Within HSE06 on r2SCAN geometries, an O atom (bonded to 1 In, 2 Ga and 1 Zn; to 1 In, 1 Ga and 1 Zn without the defect; 2.47 Å from the defect) at interstitial H (charge -1; as H on metal; nearest metals In at 1.8 Å, Ga at 2.1 Å, Ga at 2.6 Å, Ga at 2.8 Å and Ga at 2.8 Å) in amorphous InGaZnO$_{4}$ quenched at 3 K/ps (remark: such values missed their lab check; a learned potential made the glass; usually not the lowest form at this charge; includes a lasting rearrangement of the glass) is found to have a C_Q (e²qQ/h) of ¹⁷O of 1.88 MHz.